Calculated properties

Task: estimate the r2SCAN meta-GGA result for the negative Frank partial dislocation in boron phosphide in F4̄3m (Burgers vector 1/3⟨111⟩, line along ⟨110⟩, fault plane (111), core structure: 5/7 ring, with every atom fourfold, dipole array with cores 13 Å apart) (remark: not checked against measurements; the cell has little or no gap, so it may not be converged).
Answer: smallest B-P bond distance at the B core 1.85 Å, maximum B–P bond length at the B core 2.19 Å, minimum B-B bond length at the B core 1.83 Å and max. B-B bond length, B core 1.90 Å